First-principles data

Crystal & Symmetry & Theory & Mean electron effective mass [m_e] \\
\hline
PrTm3S6 & P21/m & r²SCAN & 0.68 \\
AcNiRuO6 & P312, #149 & r²SCAN+U & 13.00 \\
K2PmYS4 & P2/m & r²SCAN+rVV10 & 0.60 \\
GeNb(PO4)3 & R3c, #161 & r²SCAN & 3.10 \\
SbS8Cl3 & P-1 & r²SCAN+rVV10 & 2.90 \\
CsDyZnSe3 & Cmcm, #63 & r²SCAN+rVV10 & 0.59 \\
Mg2ScCl6 & P-1, #2 & r²SCAN+rVV10 & 8.80 \\
Ca2CrSbO6 & P21/c & r²SCAN+U & 1.20 \\